Calculated properties

Within rev-vdW-DF2, Sn3STe5 (space group P3m1) is found to have an energy of formation of -0.15 eV per atom. Within DFT (PBEsol), SbAgSe2 (space group R-3m) is found to have an energy of formation of -0.19 eV per atom. As measured, SbAgSe2 (Fm-3m) has a formation enthalpy of -91 kJ/mol (298 K, EMF). Within WC, Pb4HgSe5 (space group I4/mmm) (remark: doubtful: it includes the strain energy of another functional's geometry) is found to have an energy of formation of -0.52 eV per atom. Within r2SCAN meta-GGA, TaSe2 (space group P42/mnm) is found to have an energy of formation of -0.71 eV per atom.